Simulation summary

* NbWS3Se in P3m1, #156: PBE+D3(BJ) volumetric mass density 6.732 g/cm³, average nearest-neighbour interatomic distance 2.457 Å, lattice parameter a 3.258 Å, unit-cell edge length c 12.13 Å, mean distance d_avg of the 6 nearest atoms from the Nb site 2.456 Å
* In6AsSb5 in P-4m2, #115: PET-OMat-S (machine-learned potential) ΔHf -0.1 eV/atom
* Bi in P63/mmc: DFT (LDA) DOS within ~0.2 eV of EF 0.596 states/eV per atom, average electron speed at the Fermi level 12.46 10⁵ m/s
* Li2IBr in P4/mmm: PET-OMat-S (machine-learned potential) (remark: without LO-TO splitting) highest-frequency Γ mode without LO–TO splitting 242 cm-1
* WMo6 in R-3, #148, biaxially strained by -1% in the (0001) plane: DFT-PBE DOS within ~0.2 eV of EF 0.597 states/eV per atom
* BaZnO2 in P3_121, #152: HSE06@PBE calculated lowest direct band-gap energy E_dir 3.864 eV
* B2 CoAl in Pm-3m: DFT-r2SCAN DOS within ~0.2 eV of EF 0.358 states/eV per atom, average electron speed at the Fermi level 3.265 10⁵ m/s
* Zn2PBr in R3m: PBE+D3(BJ) ΔHf -0.4 eV/atom
* ordered Hf0.25Ti0.75O2 in C2/m, #12: PET-OMat-S (machine-learned potential) atomic volume 11 Å³/atom
* ordered In0.25Sc0.75N in Pmm2, #25: DFT-r2SCAN calculated band gap 1.8 eV
* Sr2SnTiO6 in Pmm2: DFT-PBE calculated band gap 2.3 eV
* CoMoS2Se2, freestanding sheet, in-plane uniaxial ε = -1.5%, ⊥ shortest lattice translation: DFT-PBEsol DOS within ~0.2 eV of EF 0.593 states/eV per atom, electron spin polarization in an energy window around EF 52.97 %, highest spin magnetic moment among all atomic sites 0.702 μB
* cubic BaZrO3 in Pm-3m, +3% biaxial strain in the (001) plane, other dimensions held: DFT-PBE (remark: doubtful) hole effective mass (harmonic mean over directions) 1.293 m_e
* Sr2FeGaO5 in Fmmm, #69: PBE+U net magnetic moment μ 0.0 μB per atom
* TaVMoSi6 in P2, #3, biaxially strained by +1.2% in the (001) plane: DFT-PBE maximum distance from Si to its first-shell neighbors 3.301 Å, out-of-plane strain normal to (001) -0.548 %
* cubic CdSe in F-43m, #216, P = 6 GPa: DFT-PBEsol calculated lowest direct band-gap energy E_dir 0.616 eV [experiment: CdSe (sphalerite, F-43m) at ambient pressure: band gap 1.7 eV (300 K, direct)]
* GaNbZr2H6 in Amm2, #38, P = 1.5 GPa: rVV10 atomic volume 11 Å³/atom
* dolomite-type MgCdC2O6, +5.4% shear, axes [1-100] and [0001]: WC (remark: doubtful) hole effective mass (harmonic mean over directions) 2.646 m_e
* Al4PAs2Sb in Pm, -2.25% biaxial strain in the (010) plane, other dimensions held: HSE06@PBE calculated lowest direct band-gap energy E_dir 1.466 eV
* Ta3SiC4 in P-43m, #215, +0.75% shear, axes [001] and [110]: DFT-PBE DOS within ~0.2 eV of EF 0.540 states/eV per atom, strain energy Es 0.206 meV per atom, shearing stress (τ) 0.665 GPa
* ordered Sc0.6In0.4N in R-3m, #166, biaxially strained by -0.8% in the (0001) plane: DFT-PBEsol lattice parameter a 3.196 Å, unit-cell edge length c 39.34 Å, volumetric mass density 6.220 g/cm³, average nearest-neighbour interatomic distance 2.253 Å, minimum first-shell distance around In 2.297 Å, maximum distance from In to its first-shell neighbors 2.300 Å
* RuCoNi in P21/m, +1.5% biaxial strain in the (100) plane: SCAN DOS within ~0.2 eV of EF 1.028 states/eV per atom, electron spin polarization in an energy window around EF -12.34 %, highest spin magnetic moment among all atomic sites 1.795 μB
* ZrTi2NiSi4 in Pmm2: PET-OMat-S (machine-learned potential) atomic volume 15 Å³/atom
* Sc2AlBN4 in Pm: DFT-PBEsol (remark: doubtful: the gap is so narrow that the bands may be inverted) conduction-band effective mass 0.53 m_e